Calculated properties

With GGA-PBEsol, we obtain for orthorhombic FeCoP (Pnma) a total magnetic moment per atom of 0.65 μB/atom.

Calculations on Ti (P6/mmm) with GGA-PBEsol yield a density of electronic states g(E) within roughly 0.4 eV on either side of the Fermi level of 1.123 states/eV per atom.

Calculations on a 2D sheet of 2H-TaS2 (thickness of 4 layers) with WC yield a density of electronic states g(E) within roughly 0.2 eV on either side of the Fermi level of 0.726 states/eV per atom.

With GGA-PBEsol, we obtain for tetragonal CoAuAgGa (P4mm) a lattice parameter along the a axis of 2.898 Å, a unit-cell parameter c of 6.920 Å, a calculated density of 12.39 g/cm³, an average nearest-neighbor distance ⟨d_NN⟩ of 2.572 Å and a minimum interatomic distance of 2.401 Å.

With GGA-PBE, we obtain for Mg_Na in cubic NaSrIn3P4 (P-43m) (1/4 substitution) a calculated energy gap between occupied and unoccupied states of 0.000 eV.

Calculations on the rhombohedral TiNbC2 (11-20) surface (R-3m) (9.3 Å thick film) with GGA-PBE (remark: doubtful: it includes the strain energy of another functional's geometry) yield an E_surf of 3.36 J m-2.

With GGA-PBE, we obtain for the (110) surface of TiSiGe (F222) (4.3 Å film) an average nearest-neighbor distance ⟨d_NN⟩ of 2.522 Å, a slab thickness between the outermost nuclei of 3.291 Å and a minimum interatomic distance of 2.513 Å.

With GGA-PBEsol, we obtain for the FeB-type TiB (010) surface (4.6 Å thick film) an E_vac − E_F of 3.86 eV.

With GGA-PBE, we obtain for the tetragonal V2MnFe (110) surface (P4/mmm) (4.0 Å thick film) (remark: doubtful) an E_vac − E_F of 4.58 eV.

Calculations on the monoclinic MgZn2S3 (010) surface (Cm) (5.7 Å thick film) with optB88-vdW yield an E_vac − E_VBM of 5.86 eV.

Experiment gives bulk AlAs (zincblende, F-43m) a smallest direct gap of 3.03 eV (300 K, excitonic gap, photoluminescence). Calculations on the zinc blende AlAs (110) surface (8.1 Å thick film) with HSE06+D3(BJ) yield a calculated lowest direct bandgap of 2.395 eV.

With GGA-PBEsol, we obtain for neutral v_C in tetragonal YLuB4C4 (P4/m) (40-atom simulation cell, with respect to the elemental phases) a formation energy of 3.30 eV.

With MACE-MPA-0 (machine-learned potential), we obtain for Ga_Si (6-fold site) in orthorhombic SnSi3O8 (Immm) (1/12 substitution) an energy of substitution of 2.46 eV.

Calculations on rhombohedral Y2AlN3 (R3) with GGA-PBEsol yield a lattice parameter along the a axis of 6.329 Å and a unit-cell parameter c of 15.41 Å.

With GGA-PBEsol, we obtain for the tetragonal CaC2 (110) surface (13.5 Å thick film) an E_surf of 0.43 J m-2.

With GGA-PBEsol, we obtain for TiSnGeSiO8 (P1) a calculated energy gap of 3.28 eV.